{"formula": "MoCr5Ge2", "sg": "P-4m2", "xc": "DFT (r2SCAN)", "abs(CQ) for Ge [MHz]": 9.88, "Ge NQR frequency ν_NQR (highest line) [MHz]": 1.61}
{"formula": "CaZnF4", "sg": "I4_1/a", "xc": "r2SCAN+SOC", "magnitude of the valence-band spin splitting [meV]": 0.00, "valence-band spin-splitting constant [eV Å]": 0.00, "conduction-band spin splitting Δc [meV]": 0.00, "linear spin-splitting coefficient of the conduction band [eV Å]": 0.00}
{"formula": "Ti2CrCoRh2Al2", "sg": "P-4m2", "xc": "DFT (r2SCAN)", "abs(CQ) for Cr [MHz]": 2.98, "Cr NQR frequency ν_NQR (highest line) [MHz]": 1.49, "Vzz at the Co nucleus [×10²¹ V/m²]": -0.14, "EFG asymmetry parameter η at the Co site": 0.00, "abs(CQ) for Co [MHz]": 1.39, "Co NQR frequency ν_NQR (highest line) [MHz]": 0.297}
{"formula": "TlAg3TiSe4", "sg": "P-43m", "xc": "r2SCAN+rVV10", "Bader partial charge averaged over Tl sites [e]": 0.64, "Bader partial charge averaged over Ag sites [e]": 0.28, "Bader partial charge averaged over Ti sites [e]": 1.62, "Bader partial charge averaged over Se sites [e]": -0.78}
{"formula": "SrPtRuO6", "sg": "P312", "xc": "DFT (r2SCAN)", "Pt atomic magnetic moment μ(Pt) [μ_B]": -0.07, "Ru atomic magnetic moment μ(Ru) [μ_B]": 1.18, "O atomic magnetic moment μ(O) [μ_B]": 0.07}
{"formula": "CuSnP", "sg": "P-6m2", "xc": "DFT (r2SCAN)", "reflectivity at 450 nm [%]": 63, "reflectivity at 550 nm [%]": 65, "reflectivity at 633 nm [%]": 66, "reflectivity at 650 nm [%]": 66}
{"formula": "Sc2TiB6", "sg": "P6/mmm", "xc": "DFT (r2SCAN)", "reflectivity at 450 nm [%]": 45, "reflectivity at 550 nm [%]": 47, "reflectivity at 633 nm [%]": 41, "reflectivity at 650 nm [%]": 39}
{"formula": "MgHf4Zr5", "sg": "P4/mmm", "xc": "DFT (r2SCAN)", "plasma frequency [eV]": 4.15, "√⟨v_F²⟩ [×10⁵ m/s]": 3.67, "resistivity–mean free path product (ρλ) [×10⁻¹⁶ Ω m²]": 11.5, "minimum unscreened plasma frequency [eV]": 2.81, "ħω_p (max) [eV]": 4.68, "product of resistivity and electron mean free path along the most favourable axis [×10⁻¹⁶ Ω m²]": 8.85}
{"formula": "Rb2B2P2O9", "sg": "P-1", "xc": "DFT (r2SCAN)", "electron density-of-states effective mass [m₀]": 0.52, "CB effective density of states at 300 K [cm⁻³]": 9.3e+18, "E_CB2 − E_CB1 [eV]": 1.98, "mh* [m₀]": 7.7, "hole density-of-states effective mass [m₀]": 14, "NV (300 K) [cm⁻³]": 1.3e+21}
{"formula": "Y3Cu2Au", "sg": "P4/mmm", "xc": "DFT (r2SCAN)", "(ρλ)_max (worst transport axis) [×10⁻¹⁶ Ω m²]": 15.2}
{"formula": "Ag4Si", "sg": "P-421c", "xc": "DFT (r2SCAN)", "4d-projected local density of states at the Fermi level per eV per silver atom": 0.021, "3p-projected local density of states at the Fermi level per eV per silicon atom": 0.20}
{"formula": "EuBiO2F", "sg": "P2_1/m", "xc": "DFT (r2SCAN)", "density of electronic states at εF [per eV per atom]": 0.90}
{"formula": "CaGd2Cu2Al7", "sg": "R-3m", "xc": "DFT (r2SCAN)", "3d-projected local density of states at the Fermi level per eV per calcium atom": 0.32, "5d-projected local density of states at the Fermi level per eV per gadolinium atom": 0.69, "4f-projected local density of states at the Fermi level per eV per gadolinium atom": 0.032, "3d-projected local density of states at the Fermi level per eV per copper atom": 0.062, "3p-projected local density of states at the Fermi level per eV per aluminum atom": 0.23}
{"formula": "Y3Ir", "sg": "Pnma", "xc": "DFT (r2SCAN)", "density of electronic states at εF [per eV per atom]": 0.98}
{"formula": "YMg5Ag", "sg": "Cmcm", "xc": "DFT (r2SCAN)", "elastic constant C11 [GPa]": 87.1, "elastic constant C12 [GPa]": 30.3, "elastic constant C13 [GPa]": 38.9, "elastic constant C22 [GPa]": 76.8, "elastic constant C23 [GPa]": 40.3, "elastic constant C33 [GPa]": 54.3}
{"formula": "ReO2F3 (rhenium dioxytrifluoride)", "sg": "P2_1/c", "xc": "r2SCAN+rVV10", "hole effective mass along b [m₀]": 22, "m*h (20° off [101]) [m₀]": 30, "m*h (23° off [10−1]) [m₀]": 38}
{"formula": "V4WRh5", "sg": "Pmmm", "xc": "DFT (r2SCAN)", "volume scaling exponent of the magnetic moment": 10.7, "inverse volume compressibility [GPa]": 242}
{"formula": "NiRh4Zn", "sg": "C2/m", "xc": "DFT (r2SCAN)", "(ρλ)_max (worst transport axis) [×10⁻¹⁶ Ω m²]": 11.4, "spin polarization P of the electric current [%]": -3}
{"formula": "LaSe2F", "sg": "P-1", "xc": "DFT (r2SCAN)", "electron occupation of the 5d subshell per lanthanum atom": 1.3, "normalized first moment of the occupied La 5d projected density of states about the VBM [eV]": -3.44, "electron occupation of the 4f subshell per lanthanum atom": 0.2, "normalized first moment of the occupied La 4f projected density of states about the VBM [eV]": -2.87, "electron occupation of the 4p subshell per selenium atom": 4.3, "normalized first moment of the occupied Se 4p projected density of states about the VBM [eV]": -2.27}
{"formula": "SnTeS4", "sg": "P2/m", "xc": "r2SCAN+rVV10 shifted to the HSE06 gap", "n(0)": 3.37, "electronic contribution to the dielectric constant": 11.4, "589 nm refractive index": 4.17, "birefringence Δn at long wavelengths": 0.428, "birefringence at 589 nm": 1.199, "direct absorption edge (α = 1 μm⁻¹) [eV]": 1.68}
{"formula": "Ca2MgMn2O8·2H2O", "sg": "P-1", "xc": "r2SCAN+U shifted to the HSE06 gap", "index of refraction at 589 nm along a principal axis tilted 40° from a": 1.93, "index of refraction at 589 nm along a principal axis tilted 50° from a": 1.96, "principal refractive index at 589 nm (35° from b)": 2.07}
{"formula": "Ti2MoB2", "sg": "P4/mbm", "xc": "DFT (r2SCAN)", "mean Bader basin volume V_Bader of Ti [Å3]": 8.9, "mean Bader basin volume V_Bader of Mo [Å3]": 16.6, "mean Bader basin volume V_Bader of B [Å3]": 11.4}
{"formula": "Cu4Al", "sg": "I4/m", "xc": "DFT (r2SCAN)", "unscreened free-electron (Drude) plasma energy [eV]": 8.64, "position of the lowest plasmon resonance [eV]": 12.68, "LSPR quality factor −ε′/ε″ (λ = 633 nm)": 5.5, "αs (opaque sample) [%]": 19, "daylight transmittance of a 10 nm film [%]": 59, "hyperbolic bandwidth [eV]": 0.00}
{"formula": "Mg6Sn2N", "sg": "Fm-3m", "xc": "DFT (r2SCAN)", "interband part of Im ε(ω) at a photon energy of 3 eV": 22, "interband part of Im ε(ω) at a photon energy of 5 eV": 4.6}